Calculated properties

## FeTa in #221
WC results
remark: doubtful: it includes the strain energy of another functional's geometry
ΔH_mix from the Im-3m end members Ta and Fe: -190.3 meV/atom

## Y2OTe2 in #187, (11-20)-oriented surface, 8.0 Å thick film
GGA-PBE results
surface energy: 0.2 J/m2

## VTi2C2N in #107, (110)-oriented surface, 4.2 Å thick film
PET-MAD-S 1.6 (machine-learned potential) results
surface energy: 1.7 J/m2

## NaSbSSe in #160, (11-20)-oriented surface, 8.1 Å thick film
PET-OMat-S (machine-learned potential) results
surface energy: 0.2 J/m2

## MoHfN2 in #187
PET-OMat-S (machine-learned potential) results
isotropic shear modulus μ (Hill approximation): 124.2 GPa
Young's modulus E in the Hill approximation: 325.4 GPa
elastic constant C11: 437.9 GPa
elastic constant C12: 185.5 GPa
elastic constant C13: 208.8 GPa
elastic constant C33: 505.9 GPa

## theta-TaN in P-6m2, (11-20) surface, 5.9 Å film
GGA-PBE results
surface energy: 3.0 J/m2

## ordered Si0.5Ge0.5 in #166, (0001)-oriented surface, H-terminated 19.2 Å slab
WC results
ionization energy: 4.4 eV

## NbFeO4 in #65, (010)-oriented surface, 6.7 Å thick film
GGA-PBEsol results
remark: not the ground state
highest spin magnetic moment among all atomic sites: 3.920 Bohr magnetons

## V4ScN5 in #123, v_N⁰ defect (4-fold site), 30-atom host supercell
GGA-PBE results
near-Fermi-level density of states (DOS, window half-width ≈ 0.4 eV): 0.550 states/eV per atom
electron spin polarization in an energy window around E_F: -3.64 %
total spin magnetic moment of the cell: 1.016 Bohr magnetons
highest spin magnetic moment among all atomic sites: 0.103 Bohr magnetons

## TaWN2 in #187, V_N⁰ defect, 36-atom host supercell
GGA-PBEsol results
near-Fermi-level density of states (DOS, window half-width ≈ 0.4 eV): 0.311 states/eV per atom

## Zn3S2Se in #44, (100)-oriented surface, 7.7 Å thick film
DFT-LDA results
electron affinity (EA): 3.9 eV

## KF in Fm-3m, (001) surface, 16.3 Å film
GGA-PBE results
average distance from each atom to its closest neighbor: 2.691 Å
z_max − z_min of the slab's atomic positions: 13.54 Å
smallest interatomic separation: 2.678 Å

## ordered PbHf0.5Ti0.5O3 in #87
GGA-PBEsol results
average volume per atom: 13 Å³/atom

## AlN, (10-10)-oriented surface, 8.1 Å thick film
SevenNet-0 (machine-learned potential) results
surface energy: 2.1 J/m2

## ordered Ga0.5Al0.5N in #123, (110)-oriented surface, 8.3 Å thick film
GGA-PBEsol results
calculated VBM–CBM gap: 1.0 eV

## ZnSiN2 in P3m1, (11-20) surface, 7.6 Å film
GGA-PBE results
ionization energy: 5.2 eV

## VHfS4 in #10, 2D sheet, 1-layer
PBE+D3(BJ) results
work function: 5.8 eV

## CrTaC2 in R-3m, (10-10) surface, 4.4 Å film
GGA-PBEsol results
work function: 4.2 eV

## SnGe2Te3 in #8, (010)-oriented surface, 6.5 Å thick film
PW91 results
remark: doubtful: it includes the strain energy of another functional's geometry
surface energy: 0.3 J/m2

## Co2CaAs2 in #139, Cu_Co defect, dopant: Cu, 10%
DFT-LDA results
near-Fermi-level density of states (DOS, window half-width ≈ 0.4 eV): 0.727 states/eV per atom
electron spin polarization in an energy window around E_F: -4.28 %
total spin magnetic moment of the cell: 4.89 Bohr magnetons
highest spin magnetic moment among all atomic sites: 0.562 Bohr magnetons

## bcc Fe in Im-3m, (111) surface, 8.9 Å film
GGA-PBEsol results
average distance from each atom to its closest neighbor: 2.357 Å
z_max − z_min of the slab's atomic positions: 7.860 Å
smallest interatomic separation: 2.318 Å

## HgZnSe2 in R3m, Ga substituting for Hg, under -1% of biaxial strain in the (0001) plane ({111} on the underlying cubic axes), 25% Ga
GGA-PBEsol results
lattice parameter a: 4.108 Å
average distance from the dopant site to its 4 nearest neighbors: 2.512 Å
change in average atomic volume: -0.068 %

## Nb3CP2 in #155, O_i⁰ defect, 24-atom host supercell
RPBE results
near-Fermi-level density of states (DOS, window half-width ≈ 0.4 eV): 0.468 states/eV per atom

## Li2GeWO6 in #148, (11-20)-oriented surface, 7.6 Å thick film
revPBE results
electron affinity (EA): 5.2 eV